Computed values

According to HISS, Hf4Mn2Fe5Co (C2/m) (remark: doubtful: it includes the strain energy of another functional's geometry) has an energy of mixing from Hf2MnCo3 and Hf2MnFe3 in the R-3m structure of -20.04 meV/atom.